First-principles data

BaAg2SiTe3S [Cm]
functional: r2SCAN+SOC
remark: The undoped crystal's own electrons and holes change the coefficient by 10 μV/K or more up to 10¹⁸ per cm³ at 900 K, and the second set's often at heavier doping and lower temperature too. Those values hang on the gap, and on giving electrons and holes the same relaxation time. r2SCAN usually makes a gap too narrow. HSE06 gives these bands a gap of 1.28 eV
σ/τ in the direction of maximum conductivity at zero doping and T = 600 K: 0.00081 ×10¹⁸ per Ω m s
σ/τ in the direction of maximum conductivity at zero doping and T = 900 K: 0.025 ×10¹⁸ per Ω m s
undoped electrical conductivity normalised by relaxation time τ (second principal axis, 600 K): 0.00075 ×10¹⁸ per Ω m s
undoped electrical conductivity normalised by relaxation time τ (second principal axis, 900 K): 0.024 ×10¹⁸ per Ω m s
smallest eigenvalue of the σ/τ tensor at zero doping and 600 K: 0.00058 ×10¹⁸ per Ω m s
smallest eigenvalue of the σ/τ tensor at zero doping and 900 K: 0.016 ×10¹⁸ per Ω m s

HfCuGe [I4/mmm]
functional: HSE06+SOC
ratio of electrical conductivity to relaxation time at room temperature without doping: 420 ×10¹⁸ per Ω m s
ratio of electrical conductivity to relaxation time at 600 K without doping: 420 ×10¹⁸ per Ω m s
ratio of electrical conductivity to relaxation time at 900 K without doping: 420 ×10¹⁸ per Ω m s